First-principles data

DFT-r2SCAN gives Ta3P (space group I-4) a rigidity modulus of 94 GPa and a Young's modulus (Y) of 249 GPa.
DFT-r2SCAN gives La2Co3Si5 (space group Ibam) a rigidity modulus of 73 GPa and a Young's modulus (Y) of 183 GPa.